compound; space group; system; theory; remark; result
CSi2; Imma; (110) surface, 5.1 Å film; PBE; -; density of states within about 0.2 eV of the Fermi energy 0.114 states/eV per atom
BiTeCl; P6₃mc; 2D form, thickness 1 layer; RPBE+D3; doubtful; IP 6.8 eV
Cu₃Se₂; Cmm2; substitutional I impurity at the Se site (I_Se) (8-fold site), 1/12 substitution; PBE+D3(BJ); -; density of states within about 0.4 eV of the Fermi energy 0.452 states/eV per atom
AgSnSe₂; R3̄m; -; WC; -; density of states within about 0.4 eV of the Fermi energy 0.287 states/eV per atom
MgPbSSe; R3m; (11-20) surface, 6.1 Å film; HSE06@PBE; -; calculated minimum direct band gap 1.446 eV
Fe₃Co(0 1 0) surface; Cmmm; thickness t = 6.0 Å; PBE; -; surface formation energy 2.4 J m⁻²
CO₂(0001) surface; P3₁21; thickness t = 7.7 Å; PBEsol; -; IP 9.2 eV
BaSi₂(112̄0) surface; P6/mmm; thickness t = 8.2 Å; PBEsol; -; surface formation energy 0.5 J m⁻²
CdHgSSe; R3m; neutral antisite Cd on the Hg sublattice (Cd_Hg), 28 atoms per supercell, pure elements as reference; PET-OMat-S (machine-learned potential); -; E_f -1.0 eV
MgHg₄S₅(112̄0) surface; R3m; thickness t = 8.4 Å; PBE; -; IP 5.8 eV
rock-salt InN; -; -; PBEsol; doubtful; density of states within about 0.4 eV of the Fermi energy 0.029 states/eV per atom
hexagonal Gd2O3; P-3m1; N substituting for O (4-fold site), 16.7% N; WC+SOC; doubtful; "total spin moment ms of the cell 26.81 μ_B; largest local magnetic moment (spin contribution) 6.830 μ_B"